Computed values

Calculations on Ag<sub>2</sub>PaF<sub>7</sub> (No. 15) with r²SCAN+rVV10 yield an energy of formation of -2.95 eV per atom.
Calculations on Sc<sub>3</sub>Mg (No. 221) with DFT (PBE) yield an energy of formation of 0.04 eV per atom.
Calculations on RbInGeTe<sub>4</sub> (No. 82) with DFT (r2SCAN) yield an energy of formation of -0.51 eV per atom.
With DFT (PBE), we obtain for Ba<sub>2</sub>HfGeO<sub>6</sub> (No. 225) an energy of formation of -2.74 eV per atom.
Calculations on CsGaBr3 (R-3m) with rev-vdW-DF2 yield an energy of formation of -1.26 eV per atom.
Calculations on MnGaN<sub>2</sub> (No. 33) with DFT (r2SCAN) yield an energy of formation of -0.42 eV per atom.
With r²SCAN+rVV10, we obtain for rubidium lead trichloride (RbPbCl<sub>3</sub>) (No. 148) an energy of formation of -1.76 eV per atom.
Calculations on KCrN2H2 (R-3m) with DFT (r2SCAN) yield an energy of formation of -0.24 eV per atom.